Simulation summary

Formula & Space group & System & Method & Remark & Result \\
\hline
Si2Cl6 on unpassivated AlN(10-10) & - & coverage 1.08 per nm², reacted: split into Si2Cl4 (on Al and N) and 2 × Cl (on Al), 2 Si-Cl bonds opened & HSE06-D3//r2SCAN+rVV10 & not checked against measurements; other products may be lower & reactive adsorption energy from the gas (negative if exothermic) -7.06 eV \\
interstitial O near the interface of SiO2 on the polar faces of Al0.25Ga0.75N & - & 2.4 Å into the Al0.25Ga0.75N from interface 2, the N face, (000-1), of Al0.25Ga0.75N against SiO2, bonded to 2 Al + 2 Ga at charge +2, bonded to 2 Al + 1 Ga at charge -2, Fermi level at the VBM of Al0.25Ga0.75N, against O2 molecules & HISS & one site in one model; includes a wider rearrangement of the stack; the defect moves or rebonds away from this site; its depth differs with its charge; not checked against measurements & ΔE_f, charge state +1 -1.47 eV \\
Cu & Fm-3m, no. 225 & Ti randomly substituted for Cu, 5.8 per 100 lattice sites & GGA-PBEsol & - & typical Ti–Ti nearest-neighbor distance 3.25 Å; typical d_NN(Ti→Cu) 2.54 Å; typical Cu–Cu nearest-neighbor distance 2.50 Å \\
amorphous HfO2 with 6.7 F per nm² & - & surface Hf atom (bonded to 7 O, and to F of the adsorbate; 3.8 Å below the adsorbate-free surface's top heavy atom) beside intact adsorbed F2, coverage 0.84 per nm² & HSE06 ΔSCF on r2SCAN+rVV10 geometries & its lab check passed, but had no case like this; one small patch, and a learned potential made the glass; the surface is metastable, as it has a lower form; partly dissociated, with a bond stretched by over 18%; at best metastable, as a reacted form is lower; less sure for a transition metal in a compound & Hf 4f7/2 core-level shift with respect to the substrate line 0.63 eV \\
WSi2 & I4/mmm, no. 139 & point defect V(Si) & r2SCAN + dilute-defect thermodynamics & this method missed its lab check on diffusion in compounds; may not be converged with the cell's size & E_f^eff (300 °C, stoichiometric) 2.01 eV; effective formation energy at 300 °C with 0.2 at.% excess Si 3.02 eV; effective formation energy at 300 °C with 0.2 at.% excess W 0.27 eV \\
amorphous In-Ga mixed oxide with a molar In-to-Ga ratio of 1:1 & - & Ga atom (bonded to 5 O; 3.83 Å from the defect) at interstitial H (charge +1; as a hydroxyl; nearest metals Ga at 2.4 Å, Ga at 2.5 Å, Ga at 2.5 Å, Ga at 2.6 Å and In at 3.2 Å) & LAK on r2SCAN geometries & such values missed their lab check; a learned potential made the glass & ⁷¹Ga quadrupole coupling constant (C_Q) 16.8 MHz \\
O vacancy with added F near the amorphous Hf0.5Zr0.5O2/amorphous SiO2 interface & - & 1.2 Å into the amorphous Hf0.5Zr0.5O2 from interface 1 & HISS & one site in one model; not checked against measurements & energy required to remove the F atom to a free neutral atom at fixed defect charge +1 6.99 eV; E_bind of F (isolated-atom reference, positive = stable against loss of the atom), E_F at the amorphous Hf0.5Zr0.5O2 CBM 5.25 eV \\
one H atom filling a single Si vacancy 2.6 Å beneath the Si/Ti-terminated (0001) facet of Ti5Si3 & - & H sits at the side of the vacancy, whose formation is included & rev-vdW-DF2 & - & H z-coordinate relative to the top atoms of the clean slab (positive towards vacuum) -2.98 Å; deviation of the hydrogen atom from the regular lattice position 1.07 Å; nearest-neighbor H–Ti distance 1.96 Å; net charge on hydrogen (Bader partitioning) -0.72 e; maximum host-atom displacement Δr_max 0.90 Å \\
rutile SnO2 & - & (In(Sn)–In(Sn)) defect complex, charge 0, spin 1, about Cs symmetry & DD-PBE0 on HSE06 geometries & - & total spin-up minus spin-down population of the In atoms -0.01 electrons; total spin-up minus spin-down population of the O atoms 2.04 electrons; total spin-up minus spin-down population of the Sn atoms -0.02 electrons \\
amorphous Ga-Zn mixed oxide with a molar Ga-to-Zn ratio of 2:1 & - & O atom (neighbours Ga at 1.87 Å (which has 5 O), Zn at 1.89 Å (4 O), Zn at 1.91 Å (4 O)), defect-free, quenched sample 5, 1 eV broadening, energy scale calibrated to ZnO's measured peak & r2SCAN with a full core hole & not checked against measurements; a learned potential made the glass & cross section at the 1st of 5 maxima in the O K-edge NEXAFS spectrum 0.90 Mb; O K-edge XANES peak height (absolute cross section, 2nd of 5 peaks) 0.92 Mb; photoabsorption cross-section σ at the 3rd of 5 O K-edge peaks 0.52 Mb; O K-edge absorption cross section at the 4th of 5 peaks 0.45 Mb; O K-edge absorption cross section at the 5th of 5 peaks 0.38 Mb \\
the aqueous cleavage of the Ti-O bond of TiF3-OTi(OH)3 (a cluster model of TiO2) by acid hydrolysis with H3O⁺ & - & 3 further explicit waters, etchant at 1 mol/L, hydrolysis & B3LYP-D4/C-PCM & this method missed its lab check; the metal has fewer neighbors than in many solids, so may react far more easily than its film; the metal may hold too few waters; ωB97M-V's barriers on metals are below measured ones; forms with a further bridge, which can be much lower, were left out & Gibbs energy change at 25 °C on going from the structure at the foot of the ωB97M-V barrier to the one at its top 41.8 kJ mol⁻¹ \\
amorphous Ga-Zn mixed oxide with a molar Ga-to-Zn ratio of 1:2 & - & O atom (bonded to 1 Ga and 2 Zn; 3.35 Å from the defect) at an O vacancy holding one H (charge +1; as H on metal; the missing O was bonded to 4 Zn; nearest metals Zn at 1.7 Å, Zn at 2.0 Å, Zn at 2.2 Å, Zn at 2.7 Å and Zn at 3.2 Å) & LAK on r2SCAN geometries & such values missed their lab check; a learned potential made the glass & oxygen-17 quadrupolar coupling C_Q 4.91 MHz \\